r²SCAN+rVV10 on rev-vdW-DF2 geometries run on bare (001) face of tetragonal W₂N adopting the β-Mo₂N structure, ordered monolayer of the thiol C8H18S (R-SH → RS* + ½ H2, R = octyl), 3.64 molecules per nm², 2 per cell (remark: this kind of calculation missed its lab check; such changes were mostly too negative) finished: change in work function on coating = -0.78 eV
rev-vdW-DF2 run on bare Ta(110) substrate, ordered monolayer of the alkyne C8H6 (R-C≡CH → RCC* + ½ H2, R = phenyl), 3.72 molecules per nm², 2 per cell (remark: this kind of calculation missed its lab check; such changes were mostly too negative) finished: change in work function on coating = -0.83 eV
optB88-vdW on rev-vdW-DF2 geometries run on bare rutile TiO2(110), ordered monolayer of the phosphonic acid C10H6F17O3P (R-PO(OH)2 → RPO3H* + H*, R = 1H,1H,2H,2H-perfluorodecyl, H* on a surface anion), 2.61 molecules per nm², 1 per cell (remark: this kind of calculation missed its lab check; sensitive to the slab's thickness; such changes were mostly too negative) finished: change in work function on coating (the step in the vacuum level, with no band bending) = 0.27 eV
BEEF-vdW on rev-vdW-DF2 geometries run on clean monoclinic WO₃(001), ordered monolayer of C6H6O (R-OH → RO* + H*, R = phenyl, H* on a surface anion), 1.84 molecules per nm², 1 per cell (remark: this kind of calculation missed its lab check; such changes were mostly too negative; protons moved, so the layer isn't quite the equation's product) finished: change in work function on coating (the step in the vacuum level, with no band bending) = -0.92 eV
r²SCAN+rVV10 on rev-vdW-DF2 geometries run on bare tetragonal SrTiO3(001), SrO-ended, ordered monolayer of the phosphonic acid C10H6F17O3P (R-PO(OH)2 → RPO3H* + H*, R = 1H,1H,2H,2H-perfluorodecyl, H* on a surface anion), 1.65 molecules per nm², 1 per cell (remark: this kind of calculation missed its lab check; such changes were mostly too negative; protons moved, so the layer isn't quite the equation's product) finished: change in work function on coating (the step in the vacuum level, with no band bending) = 2.35 eV
rev-vdW-DF2 run on bare Au(111) substrate, ordered monolayer of the sulfonic acid C6H6O3S (R-SO3H → RSO3* + ½ H2, R = phenyl), 3.92 molecules per nm², 2 per cell (remark: this kind of calculation missed its lab check; such changes were mostly too negative; without the herringbone reconstruction) finished: change in work function on coating = -1.54 eV
optB88-vdW on rev-vdW-DF2 geometries run on clean rutile SnO₂(110), ordered monolayer of the carboxylic acid C13H23F3O2 (R-COOH → RCOO* + H*, R = 12,12,12-trifluorododecyl, H* on a surface anion), 2.33 molecules per nm², 1 per cell (remark: this kind of calculation missed its lab check; sensitive to the slab's thickness; such changes were mostly too negative) finished: change in work function on coating (the step in the vacuum level, with no band bending) = -1.06 eV
r²SCAN+rVV10 on rev-vdW-DF2 geometries run on bare W(110) substrate, ordered monolayer of the phosphonic acid C6H7O3P (R-PO(OH)2 → RPO3H* + ½ H2, R = phenyl), 4.04 molecules per nm², 2 per cell (remark: this kind of calculation missed its lab check; such changes were mostly too negative; a ring has leant over, and binds through its carbons; a proton has passed between the heads, so the equation gives their average form) finished: change in work function on coating = -0.63 eV
optB88-vdW on rev-vdW-DF2 geometries run on bare Ir(111) substrate, ordered monolayer of the thiol C12H10S (R-SH → RS* + ½ H2, R = biphenyl-4-yl), 5.24 molecules per nm², 2 per cell (remark: this kind of calculation missed its lab check; such changes were mostly too negative; noisy by about 0.05 eV) finished: change in work function on coating = -2.71 eV
r²SCAN+rVV10 on rev-vdW-DF2 geometries run on bare Rh(111) substrate, ordered monolayer of the phosphonic acid C8H19O3P (R-PO(OH)2 → RPO3H* + ½ H2, R = octyl), 3.22 molecules per nm², 1 per cell (remark: this kind of calculation missed its lab check; such changes were mostly too negative) finished: change in work function on coating = -1.37 eV
r²SCAN+rVV10 on rev-vdW-DF2 geometries run on adsorbate-free TiN(100), ordered monolayer of the sulfonic acid C4H10O3S (R-SO3H → RSO3* + ½ H2, R = butyl), 3.74 molecules per nm², 1 per cell (remark: this kind of calculation missed its lab check; such changes were mostly too negative) finished: change in work function on coating = 1.24 eV
BEEF-vdW on rev-vdW-DF2 geometries run on bare Al(111) substrate, ordered monolayer of the thiol C11H25NS (R-SH → RS* + ½ H2, R = 11-aminoundecyl), 4.84 molecules per nm², 1 per cell (remark: this kind of calculation missed its lab check; such changes were mostly too negative; a thicker slab binds a little more weakly) finished: change in work function on coating = -1.22 eV
BEEF-vdW on rev-vdW-DF2 geometries run on adsorbate-free MgO(100), ordered monolayer of the amine C10H6F17N (R-NH2 → RNH2*, R = 1H,1H,2H,2H-perfluorodecyl), 3.25 molecules per nm², 2 per cell (remark: this kind of calculation missed its lab check; such changes were mostly too negative) finished: change in work function on coating (the step in the vacuum level, with no band bending) = -0.78 eV
rev-vdW-DF2 run on bare WC(0001), ending in W, ordered monolayer of the carboxylic acid C19H38O2 (R-COOH → RCOO* + ½ H2, R = octadecyl), 3.9 molecules per nm², 2 per cell (remark: this kind of calculation missed its lab check; such changes were mostly too negative; a carboxylate has bent over, and binds through its carbon too) finished: change in work function on coating = -1.37 eV
optB88-vdW on rev-vdW-DF2 geometries run on bare Ni(111) substrate, ordered monolayer of the phosphonic acid C11H25O3P (R-PO(OH)2 → RPO3H* + ½ H2, R = undecyl), 4.81 molecules per nm², 1 per cell (remark: this kind of calculation missed its lab check; such changes were mostly too negative; noisy by about 0.05 eV) finished: change in work function on coating = -1.28 eV
rev-vdW-DF2 run on bare Ag(111) substrate, ordered monolayer of the phosphonic acid C11H25O4P (R-PO(OH)2 → RPO3H* + ½ H2, R = 11-hydroxyundecyl), 3.97 molecules per nm², 2 per cell (remark: this kind of calculation missed its lab check; such changes were mostly too negative) finished: change in work function on coating = 0.14 eV
rev-vdW-DF2 run on adsorbate-free RuAl(110), ordered monolayer of the carboxylic acid C7H5F9O2 (R-COOH → RCOO* + ½ H2, R = 1H,1H,2H,2H-perfluorohexyl), 2.66 molecules per nm², 1 per cell (remark: this kind of calculation missed its lab check; r2SCAN+rVV10's magnetism here may be an artefact; such changes were mostly too negative) finished: change in work function on coating = -0.78 eV
r²SCAN+rVV10 on rev-vdW-DF2 geometries run on clean rutile GeO₂(110), ordered monolayer of the amine C18H39N (R-NH2 → RNH2*, R = octadecyl), 2.8 molecules per nm², 1 per cell (remark: this kind of calculation missed its lab check; sensitive to the slab's thickness; such changes were mostly too negative) finished: change in work function on coating (the step in the vacuum level, with no band bending) = -2.82 eV
optB88-vdW on rev-vdW-DF2 geometries run on bare Pd(111) substrate, ordered monolayer of the carboxylic acid C19H38O2 (R-COOH → RCOO* + ½ H2, R = octadecyl), 5.09 molecules per nm², 1 per cell (remark: this kind of calculation missed its lab check; r2SCAN+rVV10's magnetism here may be an artefact; such changes were mostly too negative; noisy by about 0.05 eV) finished: change in work function on coating = -1.38 eV
r²SCAN+rVV10 on rev-vdW-DF2 geometries run on clean wurtzite ZnO(101̄0), ordered monolayer of the phosphonic acid C11H25O4P (R-PO(OH)2 → RPO3H* + H*, R = 11-hydroxyundecyl, H* on a surface anion), 2.98 molecules per nm², 1 per cell (remark: this kind of calculation missed its lab check; such changes were mostly too negative) finished: change in work function on coating (the step in the vacuum level, with no band bending) = -1.19 eV
r²SCAN+rVV10 on rev-vdW-DF2 geometries run on bare Pt(111) substrate, ordered monolayer of the carboxylic acid C8H8O2 (R-COOH → RCOO* + ½ H2, R = benzyl), 4.28 molecules per nm², 2 per cell (remark: this kind of calculation missed its lab check; such changes were mostly too negative) finished: change in work function on coating = -1.73 eV
r²SCAN+rVV10 on rev-vdW-DF2 geometries run on bare Ru(0001), ordered monolayer of the thiol C6H6S (R-SH → RS* + ½ H2, R = phenyl), 3.97 molecules per nm², 2 per cell (remark: this kind of calculation missed its lab check; such changes were mostly too negative; a ring has leant over, and binds through its carbons) finished: change in work function on coating = -1.89 eV
r²SCAN+rVV10 on rev-vdW-DF2 geometries run on bare Co(0001) substrate, ordered monolayer of the thiol C11H22S (R-SH → RS* + ½ H2, R = undec-10-enyl), 5.44 molecules per nm², 2 per cell (remark: this kind of calculation missed its lab check; such changes were mostly too negative) finished: change in work function on coating = -1.36 eV
r²SCAN+rVV10 on rev-vdW-DF2 geometries run on H-terminated Ge(111) (one H per surface Ge atom), ordered monolayer of the alkyne C14H26 (Ge-H* + R-C≡CH → Ge-CH=CHR*, R = dodecyl), 3.61 molecules per nm², 1 per cell (remark: this kind of calculation missed its lab check; such changes were mostly too negative) finished: change in work function on coating (the step in the vacuum level, with no band bending) = -0.87 eV